{"compound": "Tl3Al2F9", "space_group": "No. 167", "method": "DFT (r2SCAN)", "number of electrons in occupied 2p states per F atom": 5.7, "band center ε_2p − E_VBM of occupied F states [eV]": -2.75}
{"compound": "SrAu3Si2", "space_group": "No. 12", "method": "DFT (r2SCAN)", "number of electrons in occupied 5d states per Au atom": 9.6, "occupied Au 5d band centre relative to EF [eV]": -5.10, "number of electrons in occupied 3p states per Si atom": 3.3, "occupied Si 3p band centre relative to EF [eV]": -3.63}
{"compound": "Ca2Mn(PO4)2·2H2O", "space_group": "P-1", "method": "r2SCAN+U", "electron DOS mass mde [m0]": 0.50, "electron effective density of states (Nc) at 300 K [cm⁻³]": 8.8e+18, "energy of the next same-spin conduction band above the lowest conduction band [eV]": 0.42, "valence-band density-of-states effective mass [m0]": 21, "valence-band effective DOS at 300 K [cm⁻³]": 2.4e+21, "energy offset ΔE to the next same-spin valence band [eV]": 0.28}
{"compound": "ZrZnIn", "space_group": "No. 12", "method": "DFT (r2SCAN)", "plasma frequency ωp [eV]": 3.88, "r.m.s. Fermi speed [×10⁵ m/s]": 4.80, "product of resistivity and mean free path [×10⁻¹⁶ Ω m²]": 16.3, "min. plasma freq. [eV]": 3.25, "maximum plasma frequency [eV]": 4.47, "ρ × λ (best axis) [×10⁻¹⁶ Ω m²]": 12.4}
{"compound": "Cu2Au6In", "space_group": "No. 12", "method": "DFT (r2SCAN)", "N(EF) [per eV per atom]": 0.26}
{"compound": "AcInTe2", "space_group": "R-3m", "method": "r2SCAN+rVV10 shifted to the HSE06 gap", "ordinary-ray index of refraction at a wavelength of 589 nm": 3.56, "refractive index at 589 nm for light polarized along c": 3.64}
{"compound": "Li3GaN2 (lithium gallium nitride)", "space_group": "No. 206", "method": "DFT (r2SCAN)", "size of the Ga NMR quadrupolar coupling CQ [MHz]": 1.62, "maximum gallium nuclear quadrupole resonance (NQR) frequency [MHz]": 0.809}
{"compound": "C15H10ClFO2S", "space_group": "No. 2", "method": "r2SCAN+rVV10", "number of electrons in occupied 2p states per C atom": 2.8, "band center ε_2p − E_VBM of occupied C states [eV]": -5.27, "number of electrons in occupied 1s states per H atom": 0.7, "band center ε_1s − E_VBM of occupied H states [eV]": -6.22, "number of electrons in occupied 2p states per O atom": 4.5, "band center ε_2p − E_VBM of occupied O states [eV]": -4.32}